Relaxed structures from a DFT study of Zn on Au's site at the coherent twin boundary on (111) in Au (Fm-3m)

They can include metastable forms, forms that only their symmetry keeps from distorting, and reference structures, such as a clean host or a free molecule. Many lattices were held, and may come from another functional. Learned potentials proposed many of the starting structures, and made any amorphous part.

A periodic cell with the fault and a point defect at one site (167 Au and 1 Zn atoms), relaxed in r2SCAN:
168
Lattice="8.7537 -5.054 0 0 10.108 0 0 0 33.4169" pbc="T T T"
Au 5.839 -3.371 2.367
Au 1.456 -0.841 2.374
Au 4.377 -0.843 2.358
Au 7.295 -0.842 2.358
Au 0 1.682 2.374
Au 2.915 1.683 2.367
Au 5.835 1.684 2.358
Au 1.459 4.212 2.358
Au 4.376 4.211 2.358
Au 7.298 4.213 2.374
Au 0 6.742 2.367
Au 2.919 6.738 2.358
Au 2.926 -1.689 4.74
Au 5.842 -1.687 4.744
Au 4.371 0.839 4.744
Au 7.294 0.849 4.744
Au 0 3.378 4.74
Au 2.912 3.366 4.744
Au 5.828 3.365 4.74
Au 1.459 5.903 4.744
Au 4.382 5.893 4.744
Au 7.316 -4.224 4.785
Au 1.437 0.83 4.785
Au 0 8.448 4.785
Au 7.321 -2.56 7.132
Au 4.384 -2.531 7.132
Zn 0 0 7.132
Au 2.876 -0.006 7.132
Au 5.836 0 7.132
Au 1.433 2.493 7.132
Au 4.37 2.523 7.132
Au 7.311 2.566 7.132
Au 5.878 5.048 7.132
Au 0 5.062 7.132
Au 2.918 5.054 7.132
Au 1.443 7.62 7.132
Au 7.316 -4.224 9.479
Au 2.926 -1.689 9.523
Au 5.842 -1.687 9.519
Au 1.437 0.83 9.479
Au 4.371 0.839 9.519
Au 7.294 0.849 9.519
Au 0 3.378 9.523
Au 2.912 3.366 9.519
Au 5.828 3.365 9.523
Au 1.459 5.903 9.519
Au 4.382 5.893 9.519
Au 0 8.448 9.479
Au 5.839 -3.371 11.897
Au 1.456 -0.841 11.89
Au 4.377 -0.843 11.905
Au 7.295 -0.842 11.905
Au 0 1.682 11.89
Au 2.915 1.683 11.897
Au 5.835 1.684 11.905
Au 1.459 4.212 11.905
Au 4.376 4.211 11.905
Au 7.298 4.213 11.89
Au 0 6.742 11.897
Au 2.919 6.738 11.905
Au 4.378 -2.527 14.289
Au 7.296 -2.528 14.283
Au 0 0 14.281
Au 2.916 0 14.283
Au 5.836 0 14.29
Au 1.458 2.526 14.283
Au 4.376 2.527 14.289
Au 7.295 2.529 14.283
Au 0 5.055 14.289
Au 2.918 5.054 14.29
Au 5.838 5.054 14.283
Au 1.458 7.583 14.283
Au 7.295 -4.212 16.67
Au 2.917 -1.684 16.671
Au 5.837 -1.685 16.671
Au 1.458 0.842 16.67
Au 4.376 0.842 16.671
Au 7.295 0.844 16.671
Au 0 3.369 16.671
Au 2.917 3.368 16.671
Au 5.837 3.37 16.671
Au 1.459 5.898 16.671
Au 4.378 5.896 16.671
Au 0 8.424 16.67
Au 5.836 -3.369 19.057
Au 1.459 -0.842 19.057
Au 4.377 -0.843 19.057
Au 7.295 -0.842 19.057
Au 0 1.684 19.057
Au 2.918 1.685 19.057
Au 5.836 1.685 19.057
Au 1.459 4.212 19.057
Au 4.377 4.211 19.057
Au 7.295 4.212 19.057
Au 0 6.739 19.057
Au 2.918 6.739 19.057
Au 4.377 -2.527 21.443
Au 7.295 -2.527 21.443
Au 0 0 21.444
Au 2.918 0 21.443
Au 5.836 0 21.443
Au 1.459 2.527 21.443
Au 4.377 2.527 21.443
Au 7.294 2.527 21.443
Au 0 5.054 21.443
Au 2.918 5.054 21.443
Au 5.836 5.054 21.443
Au 1.459 7.581 21.443
Au 7.294 -4.211 23.84
Au 2.918 -1.685 23.84
Au 5.836 -1.685 23.84
Au 1.46 0.843 23.84
Au 4.377 0.842 23.84
Au 7.294 0.843 23.84
Au 0 3.369 23.84
Au 2.917 3.369 23.84
Au 5.836 3.369 23.84
Au 1.459 5.897 23.84
Au 4.377 5.896 23.84
Au 0 8.423 23.84
Au 4.377 -2.527 26.237
Au 7.295 -2.527 26.237
Au 0 0 26.236
Au 2.918 0 26.237
Au 5.836 0 26.238
Au 1.459 2.527 26.237
Au 4.377 2.527 26.237
Au 7.294 2.527 26.237
Au 0 5.054 26.237
Au 2.918 5.054 26.238
Au 5.836 5.054 26.237
Au 1.459 7.581 26.237
Au 5.836 -3.369 28.623
Au 1.459 -0.842 28.623
Au 4.377 -0.843 28.624
Au 7.295 -0.842 28.624
Au 0 1.684 28.623
Au 2.918 1.685 28.623
Au 5.836 1.685 28.624
Au 1.459 4.212 28.624
Au 4.377 4.211 28.624
Au 7.295 4.212 28.623
Au 0 6.739 28.623
Au 2.918 6.739 28.624
Au 7.295 -4.212 31.011
Au 2.917 -1.684 31.01
Au 5.837 -1.685 31.009
Au 1.458 0.842 31.011
Au 4.376 0.842 31.009
Au 7.295 0.844 31.009
Au 0 3.369 31.01
Au 2.917 3.368 31.009
Au 5.837 3.37 31.01
Au 1.459 5.898 31.009
Au 4.378 5.896 31.009
Au 0 8.424 31.011
Au 4.378 -2.527 33.391
Au 7.296 -2.528 33.397
Au 0 0 33.4
Au 2.916 0 33.397
Au 5.836 0 33.391
Au 1.458 2.526 33.397
Au 4.376 2.527 33.391
Au 7.295 2.529 33.397
Au 0 5.055 33.391
Au 2.918 5.054 33.391
Au 5.838 5.054 33.397
Au 1.458 7.583 33.397

A periodic cell with the fault and a point defect at one site (167 Au and 1 Zn atoms), relaxed in r2SCAN:
168
Lattice="8.7537 -5.054 0 0 10.108 0 0 0 33.4169" pbc="T T T"
Au 5.843 -3.373 2.363
Au 1.459 -0.817 2.396
Au 4.383 -0.846 2.355
Au 7.301 -0.846 2.363
Au 0.022 1.672 2.396
Au 2.896 1.672 2.396
Au 5.829 1.681 2.363
Au 1.459 4.219 2.355
Au 4.37 4.208 2.363
Au 7.288 4.208 2.355
Au 0 6.746 2.363
Au 2.918 6.746 2.363
Au 7.335 -4.212 4.737
Au 5.837 -1.685 4.737
Au 2.898 -1.65 4.737
Zn 1.459 0.842 4.744
Au 4.336 0.842 4.737
Au 7.295 0.842 4.735
Au 0.02 3.334 4.737
Au 2.898 3.334 4.737
Au 5.835 3.369 4.737
Au 1.459 5.898 4.737
Au 4.377 5.896 4.735
Au 0.02 8.458 4.737
Au 4.371 -2.524 7.119
Au 7.29 -2.524 7.133
Au 0.019 0.011 7.091
Au 2.899 0.011 7.091
Au 5.83 0.003 7.119
Au 1.459 2.505 7.091
Au 4.382 2.53 7.133
Au 7.301 2.53 7.119
Au 0 5.047 7.119
Au 2.918 5.047 7.119
Au 5.842 5.057 7.119
Au 1.459 7.575 7.133
Au 7.297 -4.213 9.514
Au 2.918 -1.682 9.514
Au 5.833 -1.683 9.518
Au 1.459 0.842 9.51
Au 4.374 0.841 9.514
Au 7.295 0.842 9.513
Au 0.002 3.368 9.514
Au 2.916 3.368 9.514
Au 5.839 3.371 9.518
Au 1.459 5.893 9.518
Au 4.377 5.896 9.513
Au 0 8.426 9.514
Au 5.835 -3.369 11.9
Au 1.459 -0.842 11.899
Au 4.375 -0.842 11.901
Au 7.294 -0.842 11.9
Au 0 1.684 11.899
Au 2.918 1.684 11.899
Au 5.836 1.685 11.9
Au 1.459 4.21 11.901
Au 4.378 4.212 11.9
Au 7.296 4.212 11.901
Au 0 6.738 11.9
Au 2.918 6.738 11.9
Au 4.376 -2.527 14.286
Au 7.295 -2.527 14.285
Au 0 0 14.287
Au 2.918 0 14.287
Au 5.835 0 14.286
Au 1.459 2.527 14.287
Au 4.377 2.527 14.285
Au 7.295 2.527 14.286
Au 0 5.053 14.286
Au 2.918 5.053 14.286
Au 5.836 5.054 14.286
Au 1.459 7.581 14.285
Au 7.295 -4.212 16.673
Au 2.918 -1.685 16.673
Au 5.836 -1.685 16.672
Au 1.459 0.842 16.673
Au 4.377 0.842 16.673
Au 7.295 0.842 16.671
Au 0 3.369 16.673
Au 2.918 3.369 16.673
Au 5.836 3.369 16.672
Au 1.459 5.896 16.672
Au 4.377 5.896 16.671
Au 0 8.423 16.673
Au 5.836 -3.369 19.059
Au 1.459 -0.842 19.06
Au 4.377 -0.842 19.059
Au 7.294 -0.842 19.059
Au 0 1.685 19.06
Au 2.918 1.685 19.06
Au 5.836 1.685 19.059
Au 1.459 4.212 19.059
Au 4.377 4.212 19.059
Au 7.295 4.212 19.059
Au 0 6.738 19.059
Au 2.918 6.738 19.059
Au 4.377 -2.527 21.446
Au 7.295 -2.527 21.446
Au 0 0 21.446
Au 2.918 0 21.446
Au 5.836 0 21.446
Au 1.459 2.528 21.446
Au 4.377 2.527 21.446
Au 7.295 2.527 21.446
Au 0 5.054 21.446
Au 2.918 5.054 21.446
Au 5.836 5.054 21.446
Au 1.459 7.581 21.446
Au 7.295 -4.212 23.844
Au 2.918 -1.685 23.844
Au 5.836 -1.685 23.843
Au 1.459 0.842 23.842
Au 4.377 0.842 23.844
Au 7.295 0.842 23.843
Au 0 3.37 23.844
Au 2.918 3.37 23.844
Au 5.836 3.369 23.843
Au 1.459 5.897 23.843
Au 4.377 5.896 23.843
Au 0 8.423 23.844
Au 4.377 -2.527 26.241
Au 7.295 -2.527 26.24
Au 0.001 0 26.24
Au 2.917 0 26.24
Au 5.836 0 26.241
Au 1.459 2.526 26.24
Au 4.377 2.527 26.24
Au 7.295 2.527 26.241
Au 0 5.054 26.241
Au 2.918 5.054 26.241
Au 5.836 5.054 26.241
Au 1.459 7.581 26.24
Au 5.837 -3.37 28.626
Au 1.459 -0.842 28.628
Au 4.376 -0.842 28.626
Au 7.296 -0.843 28.626
Au 0 1.685 28.628
Au 2.918 1.685 28.628
Au 5.835 1.684 28.626
Au 1.459 4.211 28.626
Au 4.376 4.211 28.626
Au 7.296 4.212 28.626
Au 0 6.74 28.626
Au 2.918 6.74 28.626
Au 7.296 -4.212 31.015
Au 2.918 -1.684 31.015
Au 5.836 -1.685 31.01
Au 1.459 0.842 31.015
Au 4.376 0.842 31.015
Au 7.295 0.842 31.009
Au 0.001 3.369 31.015
Au 2.917 3.369 31.015
Au 5.836 3.369 31.01
Au 1.459 5.896 31.01
Au 4.377 5.896 31.009
Au 0 8.424 31.015
Au 4.378 -2.528 33.394
Au 7.298 -2.529 33.4
Au 0.003 0.001 33.404
Au 2.915 0.001 33.404
Au 5.837 0 33.394
Au 1.459 2.524 33.404
Au 4.374 2.525 33.4
Au 7.294 2.526 33.394
Au 0 5.055 33.394
Au 2.918 5.055 33.394
Au 5.835 5.054 33.394
Au 1.459 7.584 33.4

A periodic cell with the fault and a point defect at one site (167 Au and 1 Zn atoms), relaxed in r2SCAN:
168
Lattice="8.7537 -5.054 0 0 10.108 0 0 0 33.4169" pbc="T T T"
Au 2.918 0.025 0.011
Au 1.481 2.514 0.011
Au 4.355 2.514 0.011
Au 5.836 -3.369 2.353
Au 1.48 -0.806 2.354
Au 4.356 -0.806 2.354
Au 7.295 -0.843 2.353
Au 0.042 1.685 2.354
Zn 2.918 1.685 2.356
Au 5.794 1.685 2.354
Au 1.48 4.176 2.354
Au 4.356 4.176 2.354
Au 7.294 4.211 2.353
Au 0 6.739 2.353
Au 2.918 6.739 2.353
Au 7.302 -4.208 4.725
Au 5.829 -1.68 4.725
Au 8.745 -1.68 4.739
Au 7.288 0.846 4.725
Au 1.48 0.855 4.697
Au 4.355 0.855 4.697
Au 2.918 3.345 4.697
Au 5.844 3.374 4.739
Au 1.459 5.888 4.725
Au 4.377 5.888 4.725
Au 0.007 8.427 4.725
Au 2.918 8.413 4.739
Au 4.379 -2.526 7.125
Au 7.294 -2.529 7.125
Au 0 0 7.119
Au 2.918 0.004 7.115
Au 5.835 0 7.119
Au 1.462 2.525 7.115
Au 4.373 2.525 7.115
Au 7.295 2.525 7.125
Au 0.001 5.055 7.125
Au 2.918 5.053 7.119
Au 5.834 5.055 7.125
Au 1.457 7.582 7.125
Au 7.295 -4.211 9.52
Au 2.918 -1.683 9.516
Au 5.835 -1.685 9.52
Au 1.459 0.842 9.516
Au 4.377 0.842 9.516
Au 7.294 0.843 9.52
Au 0.002 3.368 9.516
Au 2.918 3.369 9.516
Au 5.834 3.368 9.516
Au 1.459 5.896 9.52
Au 4.377 5.896 9.52
Au 0 8.423 9.52
Au 5.836 -3.369 11.905
Au 1.459 -0.842 11.903
Au 4.377 -0.842 11.903
Au 7.295 -0.843 11.902
Au 0.001 1.685 11.903
Au 2.918 1.685 11.903
Au 5.835 1.685 11.903
Au 1.459 4.211 11.903
Au 4.376 4.211 11.903
Au 7.294 4.211 11.902
Au 0 6.739 11.905
Au 2.918 6.739 11.902
Au 4.377 -2.527 14.289
Au 7.295 -2.527 14.289
Au 0 0 14.289
Au 2.918 0 14.29
Au 5.836 0 14.289
Au 1.459 2.527 14.29
Au 4.377 2.527 14.29
Au 7.295 2.527 14.289
Au 0 5.054 14.289
Au 2.918 5.054 14.289
Au 5.836 5.054 14.289
Au 1.459 7.581 14.289
Au 7.295 -4.211 16.675
Au 2.918 -1.685 16.675
Au 5.835 -1.685 16.675
Au 1.459 0.842 16.676
Au 4.377 0.842 16.676
Au 7.295 0.843 16.675
Au 0 3.37 16.675
Au 2.918 3.369 16.676
Au 5.836 3.37 16.675
Au 1.459 5.896 16.675
Au 4.377 5.896 16.675
Au 0 8.423 16.675
Au 5.836 -3.369 19.062
Au 1.459 -0.843 19.062
Au 4.377 -0.843 19.062
Au 7.295 -0.842 19.062
Au 0 1.685 19.062
Au 2.918 1.685 19.062
Au 5.836 1.685 19.062
Au 1.459 4.212 19.062
Au 4.377 4.212 19.062
Au 7.295 4.212 19.062
Au 0 6.739 19.062
Au 2.918 6.738 19.062
Au 4.377 -2.527 21.448
Au 7.295 -2.527 21.448
Au 0 0 21.448
Au 2.918 0 21.448
Au 5.836 0 21.448
Au 1.459 2.527 21.448
Au 4.377 2.527 21.448
Au 7.295 2.527 21.448
Au 0 5.054 21.448
Au 2.918 5.054 21.448
Au 5.836 5.054 21.448
Au 1.459 7.581 21.448
Au 7.295 -4.212 23.846
Au 2.918 -1.684 23.845
Au 5.836 -1.685 23.846
Au 1.46 0.843 23.845
Au 4.376 0.843 23.845
Au 7.295 0.842 23.846
Au 0 3.369 23.845
Au 2.918 3.369 23.845
Au 5.836 3.369 23.845
Au 1.459 5.896 23.846
Au 4.377 5.896 23.846
Au 0 8.423 23.846
Au 4.377 -2.526 26.242
Au 7.296 -2.527 26.242
Au 0.001 0.001 26.241
Au 2.918 0 26.243
Au 5.835 0.001 26.241
Au 1.459 2.527 26.243
Au 4.377 2.527 26.243
Au 7.294 2.527 26.242
Au 0.001 5.053 26.242
Au 2.918 5.053 26.241
Au 5.835 5.053 26.242
Au 1.459 7.582 26.242
Au 5.836 -3.369 28.624
Au 1.46 -0.842 28.63
Au 4.376 -0.842 28.63
Au 7.294 -0.842 28.624
Au 0.001 1.685 28.63
Au 2.918 1.685 28.629
Au 5.835 1.685 28.63
Au 1.459 4.211 28.63
Au 4.377 4.211 28.63
Au 7.296 4.212 28.624
Au 0 6.739 28.624
Au 2.918 6.738 28.624
Au 7.294 -4.211 31.009
Au 2.918 -1.682 31.016
Au 5.836 -1.686 31.009
Au 1.462 0.844 31.02
Au 4.374 0.844 31.02
Au 7.296 0.843 31.009
Au 0.003 3.368 31.016
Au 2.918 3.366 31.02
Au 5.833 3.368 31.016
Au 1.458 5.897 31.009
Au 4.378 5.897 31.009
Au 0 8.422 31.009
Au 4.377 -2.519 33.397
Au 7.302 -2.531 33.397
Au 5.845 -0.005 33.385
Au 7.287 2.523 33.397
Au 0.007 5.05 33.397
Au 5.829 5.05 33.397
Au 8.745 5.049 33.385
Au 2.918 5.064 33.385
Au 1.459 7.589 33.397

A periodic cell with the fault and a point defect at one site (167 Au and 1 Zn atoms), relaxed in r2SCAN:
168
Lattice="8.7537 -5.054 0 0 10.108 0 0 0 33.4169" pbc="T T T"
Au 7.295 -0.851 2.341
Au 1.437 -0.83 2.311
Au 4.37 -0.838 2.341
Au 0 1.66 2.311
Au 5.843 1.689 2.341
Au 1.459 4.203 2.341
Au 4.384 4.216 2.341
Au 7.316 4.224 2.311
Au 2.911 6.743 2.341
Au 5.827 -3.364 2.354
Au 2.927 1.69 2.354
Au 0 6.728 2.354
Au 7.298 -4.213 4.718
Au 2.916 -1.683 4.722
Au 5.836 -1.683 4.728
Au 1.456 0.841 4.718
Au 4.378 0.842 4.728
Au 7.294 0.841 4.728
Au 0 3.367 4.722
Au 2.918 3.371 4.728
Au 5.838 3.371 4.722
Au 1.46 5.895 4.728
Au 4.376 5.896 4.728
Au 0 8.427 4.718
Au 4.379 -2.528 7.123
Au 7.296 -2.528 7.117
Au 0 0 7.119
Au 2.917 -0.001 7.117
Au 5.836 0 7.124
Au 1.458 2.526 7.117
Au 4.375 2.526 7.123
Au 7.295 2.528 7.117
Au 0 5.056 7.123
Au 2.918 5.054 7.124
Au 5.837 5.053 7.117
Au 1.459 7.582 7.117
Au 7.295 -4.212 9.516
Au 2.918 -1.684 9.515
Au 5.837 -1.685 9.517
Au 1.458 0.842 9.516
Au 4.376 0.841 9.517
Au 7.295 0.844 9.517
Au 0 3.369 9.515
Au 2.917 3.369 9.517
Au 5.836 3.37 9.515
Au 1.459 5.898 9.517
Au 4.378 5.895 9.517
Au 0 8.424 9.516
Au 5.836 -3.369 11.903
Au 1.459 -0.842 11.903
Au 4.377 -0.843 11.902
Au 7.295 -0.842 11.902
Au 0 1.685 11.903
Au 2.918 1.685 11.903
Au 5.836 1.685 11.902
Au 1.459 4.212 11.902
Au 4.377 4.211 11.902
Au 7.295 4.212 11.903
Au 0 6.739 11.903
Au 2.918 6.739 11.902
Au 4.377 -2.527 14.29
Au 7.295 -2.527 14.29
Au 0 0 14.292
Au 2.918 0 14.29
Au 5.836 0 14.29
Au 1.459 2.527 14.29
Au 4.377 2.527 14.29
Au 7.295 2.527 14.29
Au 0 5.054 14.29
Au 2.918 5.054 14.29
Au 5.835 5.054 14.29
Au 1.459 7.581 14.29
Au 7.294 -4.211 16.678
Au 2.918 -1.685 16.678
Au 5.836 -1.684 16.678
Au 1.459 0.843 16.678
Au 4.377 0.842 16.678
Au 7.295 0.842 16.678
Au 0 3.369 16.678
Au 2.918 3.37 16.678
Au 5.836 3.369 16.678
Au 1.459 5.896 16.678
Au 4.377 5.896 16.678
Au 0 8.423 16.678
Au 5.835 -3.369 19.066
Au 1.459 -0.842 19.066
Au 4.377 -0.842 19.066
Au 7.295 -0.843 19.066
Au 0 1.684 19.066
Au 2.919 1.685 19.066
Au 5.836 1.685 19.066
Au 1.459 4.211 19.066
Au 4.377 4.212 19.066
Au 7.295 4.212 19.066
Au 0 6.738 19.066
Au 2.918 6.739 19.066
Au 4.377 -2.527 21.453
Au 7.295 -2.527 21.452
Au 0 0 21.454
Au 2.918 0 21.452
Au 5.836 0 21.454
Au 1.459 2.527 21.452
Au 4.377 2.527 21.453
Au 7.295 2.527 21.452
Au 0 5.054 21.453
Au 2.918 5.054 21.454
Au 5.836 5.054 21.452
Au 1.459 7.581 21.452
Au 2.917 -1.684 23.85
Au 0 3.368 23.85
Au 5.837 3.37 23.85
Au 7.295 -4.212 23.852
Au 5.837 -1.685 23.851
Au 1.459 0.842 23.852
Au 4.376 0.842 23.851
Au 7.295 0.843 23.851
Au 2.917 3.369 23.851
Au 1.459 5.897 23.851
Au 4.378 5.896 23.851
Au 0 8.423 23.852
Au 4.376 -2.526 26.243
Au 7.295 -2.528 26.249
Au 0 0 26.248
Au 2.917 0 26.249
Au 5.836 0 26.243
Au 1.459 2.526 26.249
Au 4.378 2.527 26.243
Au 7.295 2.528 26.249
Au 0 5.053 26.243
Au 2.918 5.054 26.243
Au 5.837 5.054 26.249
Au 1.458 7.582 26.249
Au 5.838 -3.371 28.634
Au 1.456 -0.841 28.638
Au 4.378 -0.842 28.627
Au 7.294 -0.841 28.627
Au 0 1.681 28.638
Au 2.915 1.683 28.634
Au 5.835 1.683 28.627
Au 1.46 4.213 28.627
Au 4.376 4.212 28.627
Au 7.298 4.213 28.638
Au 0 6.742 28.634
Au 2.918 6.737 28.627
Au 7.317 -4.224 31.045
Au 2.927 -1.69 31.002
Au 5.843 -1.689 31.015
Au 1.437 0.83 31.045
Au 4.369 0.838 31.015
Au 7.295 0.851 31.015
Au 0 3.38 31.002
Au 2.911 3.365 31.015
Au 5.827 3.364 31.002
Au 1.459 5.905 31.015
Au 4.384 5.892 31.015
Au 0 8.449 31.045
Au 7.316 -2.563 33.386
Au 4.377 -2.527 33.386
Zn 0 0 33.389
Au 2.877 0 33.386
Au 5.836 0 33.386
Au 1.438 2.491 33.386
Au 4.377 2.527 33.386
Au 7.315 2.563 33.386
Au 0 5.054 33.386
Au 2.918 5.054 33.386
Au 5.877 5.054 33.386
Au 1.438 7.617 33.386
